First-principles data

According to PBEsol ΔSCF on r2SCAN+rVV10 geometries, a Ti atom (bonded to 4 Cl, and to 4 W of the surface) of intact adsorbed TiCl4 on bare (110)-oriented tungsten surface (coverage 0.88 per nm²) (remark: not checked against measurements; at best metastable, as a reacted form is lower; less sure for a transition metal in a compound) has a XPS chemical shift of Ti 2p3/2 vs. Ti bonded to 4 Cl in TiCl4(g) (adsorbate-free surface work function added) of -5.24 eV. At the PBEsol ΔSCF on r2SCAN+rVV10 geometries level, a surface Ti atom (bonded to 5 O, and to N of the adsorbate; 0.4 Å below the adsorbate-free surface's top heavy atom) beside the adsorbed product of the step SiH3* → SiH2* + H* (earlier: SiH3(NiPr2) dissociates at its bond to NiPr2) on bare (101) surface of anatase TiO2 (coverage 0.86 per nm²) (remark: its lab check passed, but had no case like this; the product may have lower forms; less sure for a transition metal in a compound) shows a Ti 2p3/2 CLS relative to the substrate component of -0.58 eV.